{"compound": "O₈P₂SrZr", "space_group": "No. 2", "method": "r²SCAN", "static dielectric constant": 9.9}